When YInTiO5 [Pnma] is calculated with r2SCAN, the calculated band gap is 3.48 eV.